DFT results

At the TASK level, near-interface Sn_Zn in an a-Al₂O₃/a-InGaZn₄O₇ stack (7.0 Å into the amorphous InGaZn4O7 from interface 2, at a site bonded to 4 O) (remark: one site in one model; shallow levels aren't counted) shows a Fermi-level-independent charge state in the band gap of amorphous InGaZn₄O₇ of 2 e.